DFT results

- TaB (space group Cmcm), +4.5% shear strain between [100] and [010]: GGA-PBEsol lowest zone-center optical phonon frequency (negative if imaginary) 167.5 cm-1